[HSE06 on r²SCAN geometries] amorphous oxide of In and Zn in the atomic ratio 1:2, Zn atom (bonded to 4 O; 3.19 Å from the defect) at an O vacancy with one H 2.5 Å away (charge -1; as H on metal; the missing O was bonded to 1 In and 3 Zn; the metals nearest to the vacant site are In at 1.6 Å, Zn at 1.8 Å, Zn at 1.8 Å, Zn at 2.1 Å and In at 3.4 Å) (remark: such values missed their lab check; a learned potential made the glass; it may ionize in a larger cell; metals trap two of the electrons, and in HSE06 such forms are almost never as stable as charge +1): C_Q (e²qQ/h) of ⁶⁷Zn = 22.2 MHz
[PBEsol ΔSCF on r²SCAN+rVV10 geometries] TiN(111) with a complete O monolayer at the would-be N positions and 1/3 ML of H bound to O, surface O atom (bonded to 3 Ti, and to Al of the adsorbate; level with the adsorbate-free surface's top heavy atom; one of 2 alike) beside the adsorbed product of the step O-H* + AlMe3 → O-AlMe2* + CH4, areal coverage of 1.08 per square nanometer (remark: its lab check passed, but had no case like this; an idealized termination; the product may have lower forms): O 1s binding energy (referenced to the Fermi level, calibrated to one measured line) = 530.93 eV